Simulation summary

Al3 Ga1 P4 (P-43m, No. 215), Ru atom occupying a Ga lattice site, chemically ordered alloy, elemental reservoirs (Δμ_i = 0 for all species); rev-vdW-DF2 with HSE06 band edges (remark: not checked against measurements); midgap formation energy 2.39 eV; stable charge state q at midgap E_F 0.00 e
Hf1 O4 Zr1 (Cmmm, No. 65), interstitial K atom, using elemental reference phases for the atomic chemical potentials; rev-vdW-DF2 with HSE06 band edges (remark: a lower state may be missing; not checked against measurements); midgap formation energy 3.23 eV; stable charge state q at midgap E_F 1 e
Mg1 Se8 Zn7 (F-43m, No. 216), Rh atom occupying a Mg lattice site, chemically ordered alloy, elemental reservoirs (Δμ_i = 0 for all species); HSE06 (remark: a hybrid suits this metal reservoir poorly; not checked against measurements); midgap formation energy 2.94 eV; stable charge state q at midgap E_F 0.00 e; E_form at the VBM (q = +1) 2.57 eV; E_form at the VBM (q = 0) 2.94 eV; E_form at the VBM (q = -1) 5.05 eV
GaAlSb2 (P-4m2), Ca on Al's site, an ordered alloy, with the pure elements as reservoirs; HSE06 (remark: not checked against measurements); midgap formation energy 0.64 eV; stable charge state q at midgap E_F -1 e; E_form at the VBM (q = 0) 1.01 eV; E_form at the VBM (q = -1) 1.18 eV
luzonite Ga3AlAs4 (P-43m), vanadium (V, which isn't a vacancy) on Al's site, an ordered alloy, with the pure elements as reservoirs; HSE06 (remark: a hybrid suits this metal reservoir poorly; not checked against measurements); midgap formation energy 0.58 eV; stable charge state q at midgap E_F 0.00 e; E_form at the VBM (q = 0) 0.58 eV; E_form at the VBM (q = -1) 1.95 eV
O6 Pb2 Ti1 Zr1 (R3m, No. 160), Ag atom occupying a Pb lattice site, substitutional 3a site bonded to 9 O, mean bond length at the site 2.77 Å, atoms exchanged with the pure elemental phases; r2SCAN with HSE06 band edges (remark: not checked against measurements); midgap formation energy 1.99 eV; stable charge state q at midgap E_F -1 e
Al1 As8 Ga7 (F-43m, No. 216), Cr atom occupying an Al lattice site, chemically ordered alloy, elemental reservoirs (Δμ_i = 0 for all species); r2SCAN with HSE06 band edges (remark: not checked against measurements); midgap formation energy 1.89 eV; stable charge state q at midgap E_F 0.00 e
C1 N4 Si2 (Aea2, No. 41), interstitial W atom, using elemental reference phases for the atomic chemical potentials; rev-vdW-DF2 with HSE06 band edges (remark: a lower state may be missing; not checked against measurements); midgap formation energy 2.76 eV; stable charge state q at midgap E_F 0.00 e